Crystal & Symmetry & System & Method & Remark & Result & lab value \\
\hline
KRbInLiCl$_{6}$ & F-43m & - & r2SCAN & doubtful & reciprocal of the direction-averaged inverse hole effective mass 1.374 m₀ & - \\
barium monosulfide & Pm-3m & - & r2SCAN & - & E$_{form}$ -2.26 eV per atom & BaS (NaCl type, Fm-3m): formation enthalpy -443.5 kJ/mol, or -2.298 eV/atom (298 K) \\
cubic gallium mononitride & - & - & PBE & - & mean electronic dielectric constant ε$_{∞}$ 6.150; long-wavelength index of refraction (isotropic average) 2.480; signed birefringence (n$_{ε}$ − n$_{ω}$) 0.000 & electronic permittivity 5.35 (zinc blende, single crystal, 300 K), refractive index 2.25 (zincblende, at 1550 nm) \\
SnSSe & - & two-dimensional crystal, +1.2% uniaxial strain along the shortest lattice vector & optB88-vdW & - & reciprocal of the direction-averaged inverse hole effective mass 0.399 m₀; energy relative to the unstrained structure 1.088 meV atom⁻¹; uniaxial stress (tension positive) 0.678 N/m & - \\